Simulation summary

| compound | space group | system | functional | remark | result |
|---|---|---|---|---|---|
| trigonal Tb2SiCl2 | P-3m1 | silicon-on-chlorine antisite defect | HSE06 | further charges may be stable; 4f levels left out | E(3+/2+) - E_VBM 0.11 eV; E_CBM - E(3+/2+) 0.08 eV; E(2+/+) - E_VBM 0.15 eV; E_CBM - E(2+/+) 0.03 eV; E(+/0) - E_VBM 0.19 eV; E_CBM - E(+/0) 0.00 eV |
| AgCu3O2 | R-3m | Mg on Cu's site | r2SCAN with HSE06 band edges | further charges may be stable | E(+/0) - E_VBM 1.81 eV; E_CBM - E(+/0) 0.14 eV |